Computed values

With RPBE//rev-vdW-DF2, we obtain for CNH* on Ru(10-15) (remark: the same calculation in rev-vdW-DF2 missed its lab check) a ΔE$_f$ (vs. CH$_4$(g), NH$_3$(g), H$_2$(g)) of 1.17 eV.
With optB88-vdW//rev-vdW-DF2, we obtain for CH$_3$CH$_2$CH* on Mo(110) (remark: the same calculation in rev-vdW-DF2 missed its lab check) a ΔE$_f$ [CH$_4$(g)/H$_2$(g) reference] of 1.34 eV.
Calculations on low-density amorphous InGaZnO$_4$ (5.24 g/cm³) with one O atom replaced by F (host O site (original neighbors: Ga 1.91 Å, Zn 1.95 Å, In 2.17 Å), Fermi level: CBM, references: 1/2 F$_2$, 1/2 O$_2$) with hybrid DFT (HSE06) (remark: a learned potential made the glass; not checked against measurements; one site in one model) yield an E$_f$ (q = +1) of -0.45 eV and an E$_f$ (q = -1) of -0.28 eV.
With optB88-vdW//rev-vdW-DF2, we obtain for BO* on Ir(211) (remark: the same calculation in rev-vdW-DF2 missed its lab check) a ΔE$_f$ (vs. BH$_3$(g), H$_2$O(g), H$_2$(g)) of -2.54 eV.